According to DFT (r2SCAN), H migration by the interstitial mechanism in MoP [P-6m2] (at the highest saddle for diffusion along [001], H next to 2 P and 2 Mo) has a lower vibrational energy ħω of H perpendicular to the migration path (host atoms fixed) of 98 meV and a higher vibrational energy ħω of H perpendicular to the migration path (host atoms fixed) of 155 meV.